DFT results

C2/c SrAl4O7(100) on P4/nmm AgLaOS(001) | r2SCAN+rVV10 | closest atomic contact across the interface: 2.22 Å